Calculated properties

* W3Mn2C (space group R32): DFT (PBE) maximum local spin moment 2.480 μ_B